First-principles data

According to r2SCAN, RbBeSb (space group P-6m2) (on the lattice of KBeSb) has a calculated E<sub>g</sub> of 1.05 eV. At the PET-OMAD-S+D3(BJ) (machine-learned potential) level, Zn<sub>4</sub>CdMgSe<sub>4</sub>STe (space group P1) shows a cell volume per atom of 23.4 A^3/atom. According to PBEsol, AgCuGa2SeSTe2 (space group P1) has a cell volume per atom of 24.5 A^3/atom. At the PBEsol level, Pt<sub>5</sub>Y (space group F-43m) shows a heat of formation of -0.59 eV/atom. At the PET-OMat-S (machine-learned potential) level, ZnAuSr (space group Imma) shows a cell volume per atom of 23.3 A^3/atom. According to HSE12s, MgSc2C (space group R-3m) (remark: without LO-TO splitting) has a maximum zone-center phonon frequency (no LO-TO splitting) of 499 cm-1. At the PET-OMat-S (machine-learned potential) level, ordered Mg<sub>0.5</sub>Hg<sub>0.5</sub>S (space group P-4m2) shows a heat of formation of -0.77 eV/atom. According to r2SCAN, Zr<sub>2</sub>BS (space group P6<sub>3</sub>/mmc) has a cell volume per atom of 16.5 A^3/atom. At the r2SCAN level, Sc<sub>2</sub>As (space group P4/nmm) shows a N(E) within ~0.2 eV of E<sub>F</sub> of 0.743 states/eV per atom. According to PET-OMat-S (machine-learned potential), MoV<sub>5</sub>N<sub>6</sub> (space group P-62m) has an elastic stiffness c44 of 217.6 GPa, a Voigt-Reuss-Hill Poisson ratio ν<sub>VRH</sub> of 0.220, an aggregate compressional wave velocity V<sub>P</sub> of 9.986 km/s, a polycrystalline shear wave velocity of 5.984 km/s and a Θ<sub>D</sub> (elastic) of 952.4 K. At the PBEsol level, Mg3GeC2N6 (space group C2/m) (remark: doubtful: the cell and its end members may not have kept one structure) shows a mixing energy relative to MgCN<sub>2</sub> and MgGeN<sub>2</sub> in the R-3m structure of 202.5 meV atom⁻¹. At the vdW-DF2 level, Sr2ZnAl (space group R3m) shows a cell volume per atom of 36.9 A^3/atom. According to mBEEF, AlZr<sub>4</sub>Mg<sub>3</sub> (space group P4/mmm) has a cell volume per atom of 20.8 A^3/atom. According to HSE06, GeSi4 (space group I-4m2) (at 0.5 GPa) has a lowest optical-branch frequency at the BZ center (negative for an imaginary mode) of 89.08 cm-1. At the LDA level, CuRuMo<sub>2</sub> (space group Cmmm) shows a cell volume per atom of 13.6 A^3/atom. At the PBEsol level, BeZn2S3 (space group Imm2) shows a cell volume per atom of 17.4 A^3/atom. According to PBEsol+DMFT, Ta3Mo2 (space group R-3m) has a maximum long-time d-shell magnetic moment in the paramagnetic phase of 0.008 μB, a largest instantaneous d-electron local moment of 1.710 μB and a quasiparticle mass renormalisation of 1.026. At the HSE06 level, TiTaGe (space group P-62m) (remark: doubtful: the average over energy may be far from the value at the Fermi level itself, and can even change the other way) shows a N(E) within ~0.2 eV of E<sub>F</sub> of 0.438 states/eV per atom. At the r2SCAN level, MoVZr (space group P3m1) shows a N(E) within ~0.2 eV of E<sub>F</sub> of 1.026 states/eV per atom, an average Fermi velocity of 3.475 10⁵ m/s, an isotropically averaged Drude plasma energy of 5.047 eV, an ab-plane unscreened plasma frequency of 4.428 eV, an intraband plasma frequency ω<sub>p</sub> (E ∥ c) of 6.098 eV and a bulk resistivity × MFP, directional mean of 8.367 10⁻¹⁶ Ω m². According to r2SCAN, AlScCu<sub>2</sub>S<sub>3</sub>Se (space group P1) (remark: doubtful) has an orientationally averaged effective hole mass (harmonic average) of 1.746 mₑ. At the optB88-vdW level, AgScSSe (space group R3m) shows a cell volume per atom of 22.5 A^3/atom. According to PET-OMat-S (machine-learned potential), ordered BeS<sub>0.5</sub>Te<sub>0.5</sub> (space group I-42d) (+1.2% biaxial strain parallel to (001)) has a strain energy of 1.940 meV atom⁻¹ and an avg. in-plane stress (+ = tension) of 1.413 GPa. According to PBEsol, Sc<sub>5</sub>YSe<sub>3</sub>S<sub>3</sub> (space group Cm) has a B<sub>0</sub> of 98 GPa. According to PET-OMat-S (machine-learned potential), Ti<sub>2</sub>N (dititanium nitride) (space group P-31m) (remark: without LO-TO splitting) has a maximum zone-center phonon frequency (no LO-TO splitting) of 558 cm-1.